Calculated properties

[GGA-PBEsol] Hf2Se3 in C2/c: lowest optical-branch frequency at the BZ center (negative for an imaginary mode) = 45.25 cm⁻¹
[MACE-MPA-0 (machine-learned potential)] tetragonal Sr2La4Sn3O2 in I4/mmm, no. 139: lowest optical-branch frequency at the BZ center (negative for an imaginary mode) = 41.87 cm⁻¹
[PET-OMAD-S (machine-learned potential)] orthorhombic ordered Rb0.6Li0.4I in Immm, no. 71: lowest optical-branch frequency at the BZ center (negative for an imaginary mode) = 23.10 cm⁻¹
[rVV10] rhombohedral CdAt2 in R-3m, no. 166: lowest optical-branch frequency at the BZ center (negative for an imaginary mode) = 35.36 cm⁻¹
[GGA-PBEsol] rhombohedral ScIn3GaN5 in R3m, no. 160: lowest optical-branch frequency at the BZ center (negative for an imaginary mode) = 50.11 cm⁻¹
[GGA-PBEsol] orthorhombic YNiAl2 in Cmmm, no. 65: lowest optical-branch frequency at the BZ center (negative for an imaginary mode) = 93.72 cm⁻¹
[PET-OMat-S (machine-learned potential)] tetragonal Ni2ZrGe2 in P4/nmm, no. 129: lowest optical-branch frequency at the BZ center (negative for an imaginary mode) = 71.29 cm⁻¹
[MACE-MPA-0 (machine-learned potential)] tetragonal BaPdInSn2 in I4mm, no. 107: lowest optical-branch frequency at the BZ center (negative for an imaginary mode) = 45.23 cm⁻¹
[PET-OMat-S (machine-learned potential)] Nb2Fe in I4/mmm: lowest optical-branch frequency at the BZ center (negative for an imaginary mode) = 150.2 cm⁻¹
[LDA] rhombohedral YAgSSe in R-3m, no. 166: lowest optical-branch frequency at the BZ center (negative for an imaginary mode) = 53.99 cm⁻¹
[PET-OMat-S (machine-learned potential)] GaAl2P2Sb in I-4m2: lowest optical-branch frequency at the BZ center (negative for an imaginary mode) = 73.92 cm⁻¹
[PET-OMat-S (machine-learned potential)] Ca2Mg3Ag in P63/mmc: lowest optical-branch frequency at the BZ center (negative for an imaginary mode) = 52.02 cm⁻¹
[MACE-MPA-0 (machine-learned potential)] Ni6ZnGa8 in R-3: lowest optical-branch frequency at the BZ center (negative for an imaginary mode) = 74.29 cm⁻¹
[GGA-PBEsol] rhombohedral MgCd3S2Se2 in R3m, no. 160: lowest optical-branch frequency at the BZ center (negative for an imaginary mode) = 28.56 cm⁻¹
[GGA-PBEsol] Pb4S3Se in P21/m: lowest optical-branch frequency at the BZ center (negative for an imaginary mode) = 29.32 cm⁻¹
[GGA-PBEsol] tetragonal CrRu5Si4 in P4/mmm, no. 123 (remark: not the ground state): lowest optical-branch frequency at the BZ center (negative for an imaginary mode) = 68.50 cm⁻¹